Simulation summary

K₄H₃Cl (No. 221) was studied in HSE06+D3, where its E_form equals -0.75 eV per atom.
Within DFT (PBEsol), LaTh₂ (No. 129) is found to have an E_form of 0.01 eV per atom.
Within DFT (r2SCAN), BaZr₂SnO₆ (No. 160) is found to have an E_form of -3.11 eV per atom.
Ca₅Sb₂O₂ (No. 123) was studied in r²SCAN+rVV10, where its E_form equals -2.12 eV per atom.